First-principles data

We ran PET-OMAD-S (machine-learned potential) on AlGa₄NP₄ (R3m) and found that its heat of formation is -0.39 eV atom⁻¹. We ran HSE06 on Sr₂ZrNbO₆ (Fm3̄m) and found that its heat of formation is -3.10 eV atom⁻¹. We ran LDA on Na₂MnF₄ (Fmmm) (remark: doubtful: it includes the strain energy of another functional's geometry) and found that its heat of formation is -2.51 eV atom⁻¹. We ran SCAN on Al2Ga2P3As (P3m1) (remark: doubtful: it includes the strain energy of another functional's geometry) and found that its heat of formation is -0.56 eV atom⁻¹. We ran N12 on LaCoSnN (P4/nmm) (remark: doubtful) and found that its heat of formation is -0.57 eV atom⁻¹. We ran PBEsol on PdAgCuS₄ (Imma) (remark: doubtful: two programs disagree under PBEsol) and found that its heat of formation is -0.15 eV atom⁻¹. When Mg₆S₄SeTe (Cm) is calculated with BEEF-vdW (remark: doubtful: it includes the strain energy of another functional's geometry), the heat of formation is -1.35 eV atom⁻¹. When LiMgCoPb (F-43m) is calculated with RPA@r²SCAN (remark: doubtful: it includes the strain energy of another functional's geometry), the heat of formation is -0.01 eV atom⁻¹. When TiAlTa2O8 (I-4) is calculated with r²SCAN, the heat of formation is -3.12 eV atom⁻¹. We ran optB88-vdW on PdPtNi₂Si₄ (P1) (P1 order with 67% unlike pairs) (remark: doubtful: it includes the strain energy of another functional's geometry) and found that its heat of formation is -0.46 eV atom⁻¹. We ran WC on RuIr₂Ge (Fm3̄m) and found that its heat of formation is 0.38 eV atom⁻¹. We ran optB88-vdW on TaPt₆Sn (P4/mmm) and found that its heat of formation is -0.51 eV atom⁻¹. We ran PBEsol on Hf₄MgC₂As (P6̄m2) and found that its heat of formation is -0.77 eV atom⁻¹. When ordered CdS₀.₂₅Te₀.₇₅ (P3m1) is calculated with r²SCAN, the heat of formation is -0.58 eV atom⁻¹. We ran LDA on BaSF (C2/m) and found that its heat of formation is -3.05 eV atom⁻¹. When ordered Ta₀.₅Nb₀.₅W (Pmmm) is calculated with rSCAN (remark: doubtful: it includes the strain energy of another functional's geometry), the heat of formation is -0.05 eV atom⁻¹.